DFT results

When bulk SiGe (F-43m) in which In substitutes for 6.25% of the Si (N_In = 1.5×10²¹ cm⁻³) (ordered alloy phase, periodic dopants in the neutral charge state, undoped r2SCAN lattice vectors, spin-orbit effects omitted) is calculated with LAK on r²SCAN geometries (remark: the same calculation in HSE06 missed its lab check; the mass is rough, as the band is strongly mixed), the m*<sub>h</sub>,opt is 0.375 mₑ and the plasma energy E<sub>p</sub> without background dielectric screening is 2.32 eV.